With DFT-r2SCAN, we obtain for an O atom (bonded to 1 In, 2 Ga and 1 Zn; 2.91 Å from the defect) at an O vacancy (charge +2; the missing O was bonded to 3 Ga and 1 Zn; nearest metals Ga at 2.1 Å, Ga at 2.3 Å, Ga at 2.3 Å, Zn at 2.4 Å and Ga at 3.0 Å) in a-InGaZnO (In:Ga:Zn = 1:3:2) (remark: such values missed their lab check; a learned potential made the glass) a C_Q (e²qQ/h) of ¹⁷O of -2.16 MHz and a η_Q of 0.68.